Task: estimate the optB86b-vdW on r²SCAN geometries result for dissolved Mo in ZrB2 (P6/mmm) (rich limits set by the pure elements or spontaneous vacancies, ignoring other compounds) (remark: the same calculation in r2SCAN missed its lab check; may not be converged with the cell's size; this route is in doubt).
Answer: equilibrium activation energy of diffusion by Zr vacancies, from its most stable site (Zr-rich) 11.21 eV and equilibrium activation energy of diffusion by Zr vacancies, from its most stable site (B-rich) 8.05 eV

Task: estimate the scalar-relativistic CCSD(T) result for an isolated system of one neutral magnesium atom and one neutral tellurium atom (lowest electronic state found, classical scattering, repulsive part of the potential, vs. center-of-mass energy) (remark: not checked against measurements; the basis may hold a barely bound electron too tightly).
Answer: momentum-transfer cross section (at 3000 eV) 0.545 Å²

Q: What does r²SCAN give for one added water molecule (whole or as two hydroxyls) in amorphous In-Ga oxide (In:Ga = 1:5) (at a site beside a void where it rests at charge 0 as two hydroxyls, with O bonded to Ga at 1.89 Å, In at 2.20 Å, Ga at 2.26 Å, and O bonded to Ga at 1.93 Å, Ga at 1.94 Å, Fermi level at the conduction band minimum, against water vapour) (remark: a learned potential made the glass; not checked against measurements, and a related check on crystals missed; without dispersion; one site in one model)?
A: The formation energy (charge 0) is -1.16 eV.

Task: estimate the rev-vdW-DF2 result for cyclic CH(SiH)CHCHCHCH adsorbed on Si-terminated Mo3Si(110) (remark: some starts fell apart, so it may be short-lived).
Answer: net Bader charge on the adsorbate -0.12 e, work function change on adsorption (one adsorbate per 1.35 nm²) -0.30 eV and highest harmonic wavenumber of the adsorbate 3141 cm-1

Q: What does rev-vdW-DF2//r²SCAN+rVV10 give for Zr(NEtMe)4 adsorbed on α-quartz SiO2(0001) with 9.7 geminal silanols per nm² (coverage 0.70 × 10¹⁴ cm⁻², molecular state) (remark: the same calculation in r2SCAN+rVV10 missed its lab check; at best metastable, as a reacted form is lower in r2SCAN+rVV10)?
A: The adsorption energy (negative if bound) is -0.66 eV.

Task: estimate the HSE06 result for C on O's site next to N on O's site in HfZrO4 (Pc) (an ordered alloy, in its lowest form at each charge) (remark: not checked against measurements).
Answer: lowest principal value of the elastic dipole (positive if it expands the crystal) (charge +1, Fermi level at the valence band top) -6.4 eV, middle principal value of the elastic dipole (positive if it expands the crystal) (charge +1, Fermi level at the valence band top) 11.0 eV and highest principal value of the elastic dipole (positive if it expands the crystal) (charge +1, Fermi level at the valence band top) 19.2 eV

Task: estimate the r²SCAN result for one impact of a neutral 25 eV He atom on W(100) without adsorbates (incident along the normal, on a line that passes 1.65 Å from W at the top and 1.80 Å from W at the top, slab at 0 K, at the moment of the greatest force on the projectile) (remark: not checked against measurements; one trajectory, not a mean).
Answer: potential energy (relative to the slab at rest and the projectile far away) 21.67 eV

Task: estimate the ωB97M-V//r²SCAN+rVV10 result for the reaction O-H* + TaCl5 → O-TaCl4* + HCl (first ligand exchange) on hydroxylated m-HfO2(001) with 7.6 bridging OH groups per nm² (1.06 nm² supercell) (remark: not checked against measurements).
Answer: adsorption energy before reaction (negative if bound) -2.56 eV and reaction energy (from the separated reactants to the separated products, at the best site found) -2.21 eV

Q: What does RPBE on rescaled r²SCAN geometries give for a free-standing 0.22 nm thick (111) film of Rh (Fm-3m) (1 atomic layer) (remark: not checked against measurements)?
A: The excess energy over the bulk crystal (0 K) is 1.589 eV/atom and the excess energy per nominal surface area (0 K) is 1.98 J/m².

Task: estimate the RPBE//r²SCAN+rVV10 result for the reaction H* + H* → H2(g) (recombinative desorption) at two neighbouring top atoms (Ga-H and Ga-H) on H-covered GaN(0001), with one Mg atom in the nearest like top site that isn't bonded to the site (0.75 ML H coverage, 1.05 nm² surface cell) (remark: r2SCAN+rVV10 missed its lab check on barriers; a higher saddle may lie on the way; other bonds change too; the saddle covers only a later part of the step; the surface rearranged as it relaxed).
Answer: activation barrier 1.03 eV and reverse barrier (from the adsorbed products) 0.91 eV

Q: What does r²SCAN give for an As dangling bond with one As, one Ga and one In back-bond near the Al2O3/As-terminated In0.5Ga0.5As(001) interface (1.4 Å into the In0.5Ga0.5As from interface 2, the lower As-terminated (001) face of In0.5Ga0.5As against Al2O3, total charge 0, reaction: As• + H2 → As-H + H) (remark: one path at one site in one model; a route with other bond changes is lower; the released atom ends up bonded, not free; the end was held apart, and is no minimum; a doubtful saddle; no saddle lies above both ends; not checked against measurements)?
A: The reverse barrier is 0.00 eV.

Task: estimate the PBEsol result for the interface between hcp Re(0001) and fcc Rh(111) (listed bottom to top, strain ≤ 1.3%, close-packed rows parallel) (remark: the same calculation in r2SCAN missed its lab check; an idealized interface).
Answer: work of adhesion (between the lower Re and the upper Rh) 6.06 J/m²

Task: estimate the ωB97M-V/SMD//B3LYP-D4 result for the third transition state in the aqueous cleavage of the Si-N bond of Si(NHSiH3)2(OH)-NHSiH3 (a cluster model of silicon nitride) by H3PO4 with H3O⁺ (3 further explicit waters, etchant at 1 mol/L, its parts already together, associative path; at this point: Si-N breaks).
Answer: Si-N Wiberg bond order (bond to the leaving group) 0.13, intrinsic atomic orbital charge on the central Si 1.84 e and intrinsic atomic orbital charge on the leaving N -1.00 e

Task: estimate the HSE06 result for S on O's site in MgO (Fm-3m) (net spin 0 μB at charge +4 and 1 μB at charge +3) (remark: one charge is never the lowest (negative U); an unsure charge correction; from an extrapolated curve; such values missed their lab check).
Answer: relaxation energy (charge +4, from the geometry of charge +3) 3.12 eV

Q: What does r²SCAN+rVV10 give for an N atom (in C4H12NSi; bonded to 2 C and Si) of the adsorbed product of the step Si-H* + SiH2(NEt2)2 → Si-SiH2(NEt2)* + HNEt2 on (2×1)-reconstructed Si(100) surface with each dimer atom capped by one H (θ = 0.85 nm⁻²) (remark: the product may have lower forms)?
A: The bond length N-C is 1.46 Å, the bond length N-Si is 1.71 Å and the height above the adsorbate-free surface's top heavy atom is 3.2 Å.

Q: What does a collision-limit estimate on PBE0-D3(BJ) give for the gas-phase reaction RhF3 → RhF2 + F (remark: not checked against measurements)?
A: The log10 of an upper bound on the high-pressure rate constant in s⁻¹ (200 °C) is -11.2, the log10 of an upper bound on the high-pressure rate constant in s⁻¹ (300 °C) is -6.5 and the log10 of an upper bound on the high-pressure rate constant in s⁻¹ (400 °C) is -3.2.